KPaO3 (Pm-3m), ion: O, by: vacancy, directions: 3
functional: a search for hops corrected in HSE06 (with a learned potential, which alone relaxed some or all structures)
O vacancy migration barrier for 3D diffusion (HSE06): 0.66 eV

La5As4Te (Immm), (011) surface
functional: r2SCAN+rVV10
surface energy per unit area: 0.9 J m⁻²